Computed values

formula, case, functional, remark, result
amorphous-phase InGaZnO4, "O atom (bonded to 1 In, 1 Ga and 1 Zn; 3.97 Å from the defect) at an O vacancy holding one H (charge +1; as H on metal; the missing O was bonded to 2 In, 1 Ga and 1 Zn; nearest metals In at 2.0 Å, Zn at 2.1 Å, Ga at 2.2 Å, In at 2.8 Å and Zn at 3.2 Å)", HSE06 on r2SCAN geometries, such values missed their lab check; a learned potential made the glass, ¹⁷O quadrupolar coupling constant C_Q 4.48 MHz
α-cristobalite SiO2(101) with 4.9 single silanols per nm², "Cl atom (in Cl3HTa; bonded to Ta; Cl-Ta 2.25 Å) of the adsorbed product of the step O-TaCl4* + SiH4 → O-TaHCl3* + SiH3Cl (earlier: TaCl5 binds at O-H and loses Cl as HCl), coverage 0.61 per nm²", r2SCAN ΔSCF on r2SCAN+rVV10 geometries, not checked against measurements; the product may have lower forms, "Cl 2p3/2 binding energy shift relative to the average over inequivalent Cl atoms bonded to Ta in gas-phase TaCl5 -0.28 eV; initial-state part of the Cl 2p3/2 shift (relative to Cl bonded to Ta in gaseous TaCl5, the mean over its unlike such atoms) 0.19 eV; final-state (screening) part of the Cl 2p3/2 shift (relative to Cl bonded to Ta in gaseous TaCl5, the mean over its unlike such atoms) -0.47 eV"